According to SevenNet-l3i5+D3(BJ) (machine-learned potential), hexagonal InGaSe2 [P63mc, no. 186] has a shear modulus (Hill average) of 12.21 GPa, a Young's modulus (Hill average) of 32.41 GPa, an elastic constant C11 of 66.91 GPa, an elastic constant C12 of 34.59 GPa, an elastic constant C13 of 12.96 GPa and an elastic constant C33 of 41.97 GPa.
At the GGA-PBE level, tetragonal Cd2ZnSSe2 (1 0 0) [I-4m2, no. 119] (6.3 Å thin film) shows a surface energy of 0.33 J/m2.
According to rigid-ion Morse (force field), SnGeTi2O8 [P3] (remark: doubtful: the cell and its end members may not have kept one structure) has an energy of mixing from GeTiO4 and SnTiO4 in the P312 structure of 12.97 meV/atom.
At the DFT-LDA level, trigonal InAlSb2 [P3m1, no. 156] shows a calculated smallest direct gap of 0.337 eV.
At the GGA-PBEsol level, a neutral vacant As site in rock-salt AlAs [Fm-3m, no. 225] (54-atom cell, Al-rich growth conditions) (remark: doubtful) shows a defect formation energy of 0.79 eV.
According to GGA-PBE, a neutral vacant O site (next to 1 Ga) in monoclinic InGaAl2O6 [Cm, no. 8] (30-atom supercell, elemental reference states) has a defect formation energy of 3.52 eV.
According to PBE+D3(BJ)+U, cubic Li4Zn3CdAs4 [P-43m, no. 215] has a hole mass (harmonic mean over directions) of 0.174 m_e, a shear modulus (Hill average) of 41.97 GPa, a Young's modulus (Hill average) of 102.2 GPa, a highest zone-centre vibration of the computed cell of 391.2 cm⁻¹, an energy of mixing from LiCdAs and LiZnAs in the F-43m structure of 7.059 meV/atom and a Poisson's ratio (Hill average) of 0.218.
In the lab, bulk LaLuO3 (perovskite, Pnma) shows an optical gap of 5.6 eV. At the HSE06@PBE level, trigonal LaLuO3 (11-20) [P3m1, no. 156] (7.5 Å thin film) shows a calculated smallest direct gap of 4.646 eV.
According to GGA-PBE, corundum-type Ti2O3 (0001) [R-3c, no. 167] (7.0 Å thin film) has a surface energy of 1.54 J/m2.
At the GFN1-xTB (tight binding) level, InGaN2 [P-4m2] shows a highest zone-centre vibration of the computed cell of 444.5 cm⁻¹ and an energy of mixing from InN and GaN in the F-43m structure of -63.31 meV/atom.
At the GGA-PBEsol level, monoclinic AlInGa4P4As2 [Cm, no. 8] shows a lattice constant a of 6.838 Å, a lattice constant b of 11.86 Å, a lattice constant c of 6.838 Å, a density of 4.415 g/cm³, a mean distance to the nearest neighbour of 2.386 Å and a β of the conventional cell of 109.7 °.
According to r²SCAN, Ge replacing Al (site 1 of 2) in orthorhombic InAl4Sb5 [Imm2, no. 44] (x_Ge = 25%) has a calculated gap between filled and empty levels of 0.000 eV.
At the GGA-PBE level, orthorhombic In3GaAs2P2 [Amm2, no. 38] shows a calculated band gap of 0.00 eV.
According to DFT-LDA, orthorhombic TaW (0 1 0) [Cmme, no. 67] (4.6 Å thin film) has a work function of 4.89 eV.
According to GGA-PBEsol, Pt replacing Ni in monoclinic Co2NiSi6 [C2/m, no. 12] (substitution level 1/4) has a density of states within about 0.4 eV of the Fermi level of 0.251 states/eV per atom.
In the lab, V2O5 (Pmmn) shows an electron affinity of 6.46 eV. According to HSEsol, a two-dimensional crystal of beta-V2O5 (2L) has an electron affinity of 6.97 eV.